RPBE run on GdZn2 (space group Imma), (011) surface finished: adsorption energy of OH by RPBE = -1.40 eV, adsorption energy of Cl by RPBE = -2.18 eV, adsorption energy of Cl less that of OH by RPBE = -0.777 eV